[PET-MAD-S 1.6 (machine-learned potential)] Cu₅Ta [P4/mmm, #123] (remark: doubtful: it relaxed to a cell whose proportions differ from the given one's by over 8%): bulk modulus B = 152 GPa
[MS-B86bl] YAl₃ (yttrium trialuminide) [R-3m, #166]: near-Fermi-level density of states (DOS, window half-width ≈ 0.4 eV) = 0.317 states/eV per atom
[r2SCANh] CdGaSbTe [Cm]: theoretical band-gap energy = 0.71 eV
[optB88-vdW] Cu₄SnIn [F-43m, #216]: theoretical band-gap energy = 0.00 eV